crystal; space group; case; method; remark; E_form [eV]
Y₃Zn₁₁; C2/m; neutral Y self-interstitial (Yᵢ), Y-rich environment, 28 atoms per supercell; r2SCAN; -; 2.25
ScTi₂Ru₃; P4/mmm; neutral missing Ru atom (v_{Ru}) (next to 6 Ru and 8 Ti), 54-atom cell, μ_i = μ_i(pure element); MACE-MPA-0 (machine-learned potential); -; 2.79
Mg2CdHgTe4; I-4; neutral Mg vacancy (site 2 of 2), 32-atom cell, from the pure elements; r2SCAN; doubtful; 3.91
Ni2Au3CuSn6; P-3m1; neutral Cu-on-Au antisite (next to 1 Cu, 1 Ni and 6 Sn), 36-atom cell, from the pure elements; HSE06; doubtful: it includes the strain energy of another functional's geometry; 0.38
Sc5ZrSb6; C2/m; neutral Sc vacancy (site 3 of 3), 48-atom cell, from the pure elements; PET-OMAD-S (machine-learned potential); -; 3.01
V8GaC4; P-1; neutral Ga-on-V antisite (site 1 of 4), 26-atom cell, from the pure elements; HSE06; doubtful: it includes the strain energy of another functional's geometry; 2.58
Rh₂CoAl₄; P4/mmm; neutral antisite Al on the Co sublattice (Al_{Co}), 28-atom cell, μ_i = μ_i(pure element); r2SCAN+rVV10; doubtful: it includes the strain energy of another functional's geometry; 0.86
Mo2V2S7Te; P3m1; neutral Te-on-S antisite (site 6 of 7), 36-atom cell, from the pure elements; HSE06+D3(BJ); doubtful: it includes the strain energy of another functional's geometry; 0.78
Au₃In₄Sn₂; P3̄m1; neutral missing Sn atom (v_{Sn}), 36-atom cell, μ_i = μ_i(pure element); r2SCAN; -; 0.53
ordered LaRh₂Ge₁.₅Si₀.₅; P4̄m2; neutral antisite Ge on the Rh sublattice (Ge_{Rh}) (site 1 of 3), 40-atom cell, μ_i = μ_i(pure element); rev-vdW-DF2; doubtful: it includes the strain energy of another functional's geometry; 1.46
BaP₂O₄H₄; Ccce; neutral missing O atom (v_{O}), 44-atom cell, μ_i = μ_i(pure element); LDA; doubtful: it includes the strain energy of another functional's geometry; 4.66
Y₅Ga₂Sn; Fmmm; neutral missing Y atom (v_{Y}) (3-fold site), 32-atom cell, μ_i = μ_i(pure element); LDA; doubtful: it includes the strain energy of another functional's geometry; 2.46
VMoIr₆; P6̄m2; neutral antisite vanadium on the Ir sublattice (site 2 of 2), 24-atom cell, μ_i = μ_i(pure element); r2SCAN+D3(BJ); -; -0.05
W₂TiMoS₈; Pmm2; neutral H at an interstitial site (Hᵢ), 24-atom cell, μ_i = μ_i(pure element); r2SCAN-L; doubtful: it includes the strain energy of another functional's geometry; -0.08
antimony monophosphide; P1̄; neutral missing Sb atom (v_{Sb}), P-rich environment, 36 atoms per supercell; HSE06+D3(BJ); doubtful: it includes the strain energy of another functional's geometry; 1.06
Pd₁₃Sn₂; P1̄; neutral antisite Pd on the Sn sublattice (Pd_{Sn}), Pd-rich environment, 30 atoms per supercell; MACE-MPA-0 (machine-learned potential); -; -0.03
InAl₂N₂As; Cm; neutral antisite N on the As sublattice (N_{As}) (next to 3 Al and 1 In), 36-atom cell, μ_i = μ_i(pure element); PBEsol; -; -2.16
ZnGaSnSb₃; Imm2; neutral antisite Sb on the Sn sublattice (Sb_{Sn}), 30-atom cell, μ_i = μ_i(pure element); r2SCAN; -; 0.89
Mo₃VSe₈; Pmm2; neutral missing Mo atom (Va_{Mo}) (site 3 of 3), 24-atom cell, μ_i = μ_i(pure element); LDA; doubtful: it includes the strain energy of another functional's geometry; 5.34
Sc2PBi; R-3m; neutral O interstitial, 28-atom cell, from the pure elements; HSE06; doubtful: it includes the strain energy of another functional's geometry; -1.46
Sc₂Rh₆B; Fm3̄m; neutral missing B atom (v_{B}), 36-atom cell, μ_i = μ_i(pure element); PBEsol; -; 2.34
Fe₅Co₃; P4/mmm; neutral missing Co atom (v_{Co}) (site 1 of 2), Fe-rich environment, 32 atoms per supercell; r2SCAN; -; 1.79
TiW2NbSe8; P-6m2; neutral Ti-on-W antisite, 36-atom cell, from the pure elements; r2SCAN+rVV10; -; -1.13
PbCd₅S₂Se₄; Cm; neutral missing Se atom (v_{Se}) (site 2 of 4), 36-atom cell, μ_i = μ_i(pure element); LDA; doubtful: it includes the strain energy of another functional's geometry; 3.53
Ca₄GaP; P4/mmm; neutral P self-interstitial (Pᵢ), 24-atom cell, μ_i = μ_i(pure element); LDA; doubtful: it includes the strain energy of another functional's geometry; -2.00
MgCu₆Si₂; P4/mmm; neutral Mg self-interstitial (Mgᵢ), 36-atom cell, μ_i = μ_i(pure element); r2SCAN; -; 0.49
La₂PtPd₅; Pbam; neutral missing La atom (v_{La}), 32-atom cell, μ_i = μ_i(pure element); r2SCAN+SOC; doubtful: it includes the strain energy of another functional's geometry; 5.20
Mg₃Sc₄Rh; P4/mmm; neutral missing Sc atom (v_{Sc}) (13-fold site), 32-atom cell, μ_i = μ_i(pure element); r2SCAN; -; 1.99
Ti₂NbRu₆Al₃; C2/m; neutral missing Ru atom (v_{Ru}) (next to 4 Al, 2 Nb and 2 Ti), 24-atom cell, μ_i = μ_i(pure element); PET-MAD-S 1.6 (machine-learned potential); -; 2.43
ScPtGe; Pnma; neutral Pt-on-Ge antisite, 24-atom cell, from the pure elements; HSE06; doubtful: it includes the strain energy of another functional's geometry; 0.67
ordered Sn₀.₅Si₁.₅GeC; C2; neutral missing Si atom (v_{Si}) (site 2 of 2), 32-atom cell, μ_i = μ_i(pure element); HSE06; doubtful: it includes the strain energy of another functional's geometry; 3.57
MgYSn₂; I4̄2m; neutral missing Sn atom (v_{Sn}) (10-fold site), 32-atom cell, μ_i = μ_i(pure element); PBEsol; -; 2.27